DFT results

With HSE06, we obtain for CaCu5-type SrPt5 (DFT-r2SCAN optimised crystal structure) an a-axis ρ₀λ figure of merit in the constant-mean-free-path approximation of 15.4 ×10⁻¹⁶ Ω m², a resistivity–mean free path product for transport along c, constant-λ approximation of 9.15 ×10⁻¹⁶ Ω m² and a ρλ (constant λ, from direction-averaged σ) of 12.5 ×10⁻¹⁶ Ω m².
With r2SCAN ΔSCF, we obtain for an In atom (neighbours O at 2.08, 2.11, 2.11, 2.24, 2.29 and 2.52 Å; nearest metal Ga at 3.18 Å; 2.52 Å from the defect) at interstitial H (charge +1; as a hydroxyl; nearest metals In at 2.5 Å, In at 2.6 Å, In at 2.7 Å, In at 2.9 Å and In at 3.1 Å) in amorphous indium gallium zinc oxide with an atomic ratio of In:Ga:Zn = 10:1:1 (remark: not checked against measurements; a learned potential made the glass; includes a lasting rearrangement of the glass; without the cell's charged background, about 0.2 eV higher per unit of positive charge) an In 3d chemical shift in binding energy, referenced to the average of all In sites in the defect-free film of 0.29 eV.
With HSE06, we obtain for a B interstitial defect in wurtzite AlN in P6_3mc, hexagonal (net charge +3 e) (remark: from a small supercell, whose images affect the defect strongly) a B–N interatomic distance (3 closest N neighbours) of 1.50 Å, a spring constant along the B–N axis for each of the 3 nearest N atoms of 13.1 eV/Å², a B–Al interatomic distance (3 closest Al neighbours) of 2.18 Å and a spring constant along the B–Al axis for each of the 3 nearest Al atoms of 8.6 eV/Å².
With HSE06-D3(BJ)//r2SCAN+rVV10, we obtain for the etch step *TiCl + HCl(g) → *TiCl-Cl + H (on 1 O) (HCl splitting its H-Cl bond) on TiO2(110) (rutile, chlorinated, terminal Cl: 2.6 nm⁻², bridging Cl: 2.6 nm⁻²) (1.15 nm^2 surface supercell) (remark: not checked against measurements; includes the strain of a crowded layer; sensitive to the slab's thickness) an adsorption energy of the unreacted molecule (negative = exothermic) of -0.69 eV.
With r2SCAN, we obtain for oxygen vacancy near the a-Hf0.5Zr0.5O2/a-SiO2 interface (site with 1 Si and 1 Zr neighbors in amorphous Hf0.5Zr0.5O2, 0.3 Å away from interface 1, electron chemical potential at the a-Hf0.5Zr0.5O2 VBM, with respect to O2 molecules) (remark: one site in one model; not checked against measurements) a ΔE_f, charge state +1 of 3.88 eV and a ΔE_f, charge state 0 of 5.64 eV.
Calculations on the gas-phase reaction [Ca(OtBu)2]2 → 2 Ca(OtBu)2 with ωB97M-V//PBE0-D3(BJ) (remark: not checked against measurements) yield a reaction enthalpy for dissociation at 298 K of 260.8 kJ mol⁻¹, a Gibbs energy change on reaction at 298 K and 1 bar of 189 kJ mol⁻¹, a Gibbs energy change on reaction at 500 K and 1 bar of 139 kJ mol⁻¹ and a Gibbs energy change on reaction at 700 K and 1 bar of 89 kJ mol⁻¹.
With r2SCAN+rVV10, we obtain for polar orthorhombic (Pca21) HfO2 with Sr on 3.12% of the cation sites and compensating vacancies on 1.56% of the O sites ((111) film at -1% biaxial strain, one quasi-random Hf31SrO63 cell, uniform polarization reversal with oxygen crossing the cation planes, through Pbcm) (remark: this method missed its lab check; real films switch at far lower fields) a forward-switching intrinsic E_c, from the steepest gradient of the energy–polarization path of 18.9 MV/cm and an intrinsic coercive field from the maximum slope of the switching path, backward of 20.0 MV/cm.
Calculations on an O atom (of a hydroxyl; neighbours In at 2.21 Å (which has 6 O), In at 2.32 Å (6 O), In at 2.34 Å (5 O); H at 0.993 Å; 0.99 Å from the defect) at interstitial H (charge +1; as a hydroxyl; nearest metals In at 2.5 Å, Ga at 2.7 Å, In at 2.7 Å, In at 2.9 Å and Ga at 2.9 Å) in amorphous indium gallium zinc oxide with an atomic ratio of In:Ga:Zn = 2:1:2 with HSE06 on r2SCAN geometries (remark: such values missed their lab check; a learned potential made the glass) yield a C_Q(¹⁷O) of -4.97 MHz and a quadrupole asymmetry parameter η of 0.54.